DFT results

- low-density amorphous InGaZnO4 (4.75 g/cm³), Zn atom (bonded to 3 O; 2.40 Å from the defect) at an O vacancy holding two H (charge +2; as one H on metal and a hydroxyl; the missing O was bonded to 2 In and 1 Ga; nearest metals Ga at 1.7 Å, In at 2.0 Å, In at 2.3 Å, In at 3.6 Å and Zn at 4.6 Å): r²SCAN (remark: not checked against measurements; a learned potential made the glass; without the cell's charged background, about 0.2 eV higher per unit of positive charge; with the core hole its sign may differ) initial-state zinc 1s core-electron binding energy minus its mean value in the film without defects 0.67 eV, defect-induced initial-state shift in the Zn 1s binding energy of the same atom 0.43 eV
- a free-standing (001) film of 6 cation layers cut from polar orthorhombic (Pca21) Hf0.5Zr0.5O2, polar axis c, Hf and Zr in alternate planes, 1×2 cell, with 1 × (OH⁻ added on the positive face and H⁺ added on the negative face) per 53 Å² cell: one-shot HSE06 on r2SCAN+rVV10 orbitals and geometries (remark: not checked against measurements; sensitive to the arrangement of H; the k-mesh can miss a band edge) ionization potential (IP) on the positive-polarization side 8.72 eV, ionisation energy I of the surface with negative bound charge 7.69 eV, electron affinity of the positive polar surface 3.53 eV, electron affinity χ of the negatively poled surface 2.49 eV, theoretical band gap (counting any surface states) 5.19 eV
- an adlayer of CH3 on Al-terminated Al3Ti(110), 1.4 nm² cell: rev-vdW-DF2 (remark: not checked against measurements; at best metastable in rev-vdW-DF2) average adsorption energy per adsorbate at a coverage of 7.1 nm⁻² (negative if bound) -1.91 eV, average adsorption energy per adsorbate at a coverage of 8.6 nm⁻² (negative if bound) -1.85 eV, average adsorption energy per adsorbate at a coverage of 10.0 nm⁻² (negative if bound) -1.76 eV
- hydroxylated monoclinic ZrO2(-111), with 4.5 bridging OH per nm², bis(cyclopentadienyl)dimethylhafnium adsorbed, 1.33 nm² cell: r2SCAN+rVV10 (remark: includes a rearrangement of the surface) minimum C(molecule)–Zr(surface) distance 2.81 angstrom, net Bader charge on the adsorbed molecule 0.05 e
- Cu (Fm-3m), substitutional Mo-F pair (both on Cu sites), 108-site supercell, 4.14 Å apart, on lattice sites 3.57 Å apart, sharing no host neighbours: r²SCAN relaxation volume change ΔV_rel on pairing 0.4 Å3, greatest distance moved by a host atom 0.07 angstrom, Mo Bader charge 0.53 e, shortest Mo-Cu interatomic distance 2.56 angstrom, offset Δr(Mo) from the lattice site 0.00 angstrom, F Bader charge -0.75 e
- pristine Si(100) with tilted dimers in a p(2×2) arrangement, reaction Ge2H6 → GeH3* + GeH3*, 10 Pa gas pressure, 1.18 nm² cell: transition-state theory on optB88-vdW//r2SCAN+rVV10 (remark: r2SCAN+rVV10 missed its lab check on sticking probabilities; a lower path may exist; with estimated vibrations) log10 of the forward rate constant from the adsorbed state (s⁻¹) at 250 °C 7.3
- SiO2 (P3121), α-quartz structure, in biaxial tension in (10-10), equal strains in the plane, free along its normal: r²SCAN Si-O bond length (most elongated bond) under a biaxial strain of 22.5% 1.871 angstrom
- gaseous SnMe(OMe)2⁻, singlet, anion of: dimethoxo(methyl)tin: ωB97X-D3(BJ) zero point energy (ZPE) 3.170 eV
- zinc blende AlN with La on 8.33% of the cation sites, stress-free, one quasi-random Al44La4N48 cell: r2SCAN+rVV10 (remark: not checked against measurements) energy relative to the wurtzite phase 53.3 meV per formula unit
- TiSi2 (Fddd), Cl migration by the interstitial mechanism, at rest Cl takes a site of Si and pushes that atom out, with a the shortest axis and c the longest, in the slowest direction, along [010]: r2SCAN+rVV10 + harmonic transition-state theory on rescaled r2SCAN geometries and vibrations (remark: not checked against measurements; most of the impurity would be trapped at vacancies, so a measured diffusivity would be lower) log10 diffusivity (m²/s, T = 100 °C) -29.0, log10 diffusivity (m²/s, T = 400 °C) -19.1, log10 diffusivity (m²/s, T = 800 °C) -14.4, effective activation energy of diffusivity, −k_B d(ln D)/d(1/T), at 400 °C 1.66 eV, log10 D_0 (D_0 in m²/s, T = 400 °C) -6.7
- In-Ga-O in the amorphous phase (In:Ga at. ratio 1:1), O atom (bonded to 1 In and 2 Ga; 3.14 Å from the defect) at interstitial H (charge -1; as H on metal; nearest metals Ga at 1.6 Å, Ga at 2.5 Å, Ga at 2.5 Å, In at 2.9 Å and Ga at 3.2 Å): r²SCAN (remark: such values missed their lab check; a learned potential made the glass; usually not the lowest form at this charge) C_Q(¹⁷O) 6.10 MHz, electric field gradient asymmetry parameter 0.40
- NH3* → NH2* + H* on Mo(110) precovered with 2.7 CH2CHCH2/nm², lateral cell area: 1.12 nm²: RPBE//rev-vdW-DF2 (remark: the barrier may be too high, as the path starts above the reactants' lowest state; any barrier to entering the layer is left out) transition-state energy relative to the gas-phase reactant 0.68 eV
- pair of neutral La atoms in vacuum, lowest-energy electronic solution found, head-on encounter, energy as E_CM: scalar-relativistic LDA (remark: not checked against measurements) distance of closest approach r_0 at E = 1000 eV 0.744 angstrom, distance of closest approach r_0 at E = 3000 eV 0.537 angstrom
- ligand dissociation (Ti(CH3C(CH2)CH3)I3* → TiI3* + CH3C(CH2)CH3*) on the Al termination of γ-TiAl(110): optB88-vdW//rev-vdW-DF2 (remark: the same calculation in rev-vdW-DF2 missed its lab check; only an estimate, as no saddle converged) barrier height from the adsorbed reactant to the transition state 0.21 eV
- NH2NH* on Ir(111) at an acac precoverage of 1.9 nm⁻², 1.61 nm² cell, acac: acetylacetonate: RPBE//rev-vdW-DF2 (remark: the same calculation in rev-vdW-DF2 missed its lab check on clean surfaces; the clean surface's cell may differ in width) change in adsorption energy relative to the clean surface (positive = weaker binding) 0.46 eV
- amorphous multicomponent oxide with In, Ga and Zn cations in a mole ratio of 2:1:3, O atom (bonded to 3 In and 1 Zn; 2.99 Å from the defect) at interstitial H (charge -1; as a hydroxyl; nearest metals Zn at 2.5 Å, Zn at 2.6 Å, In at 2.7 Å, In at 2.9 Å and Zn at 2.9 Å): LAK on r2SCAN geometries (remark: such values missed their lab check; a learned potential made the glass; it may ionize in a larger cell; metals trap two of the electrons, and in HSE06 such forms are almost never as stable as charge +1) C_Q(¹⁷O) -2.28 MHz